DFT results

N12-SX predicts that the (101̄0) face of α-uranyl oxide (space group P3̄m1) (d_slab = 13.0 Å) (remark: doubtful: the step to a band edge, which was taken from another method's bands, may not hold here) has an electron affinity of 4.72 eV.
DFT-HSE06 predicts that the (100) face of Sr₅N₂Se₂ (space group C2/m) (d_slab = 11.5 Å) has an electron affinity of 2.14 eV.
GAM predicts that the (112̄0) face of ZnKSb (space group P6₃/mmc) (d_slab = 4.5 Å) has an electron affinity of 2.40 eV.
PBEsol+D3 predicts that the (100) face of GaIn₄P₄As (space group I4̄m2) (d_slab = 8.2 Å) has an electron affinity of 3.92 eV.
DFT-r2SCAN predicts that the (110) face of BiAlPt₂Zr₂ (space group I4̄2d) (d_slab = 11.2 Å) has an electron affinity of 3.92 eV.
r2SCAN+rVV10 predicts that a 2D sheet of InAuTe₂ (space group Pccm) (4L) has an electron affinity of 4.55 eV.
DFT-HSE06 gives the (001) face of distrontium silicate (Sr₂SiO₄) (space group Fddd) (d_slab = 9.7 Å) an electron affinity of 1.87 eV.
HISS predicts that the (110) face of AcBr₂I (space group Cmcm) (d_slab = 8.9 Å) has an electron affinity of 2.75 eV.